DFT results

formula, symmetry, functional, lowest zone-center optical phonon frequency (negative if imaginary) [1/cm]
C₃N₃V₂W₄, "P3m1, #156", DFT (PBEsol), 79.45
Au₂Zr₃, "I4/mmm, #139", DFT (PBEsol), 85.13
AuH₃K, "I4/mmm, #139", PET-OMat-S (machine-learned potential), 44.17
PtPd3Ni4, I4/mmm, EAM (force field), 95.06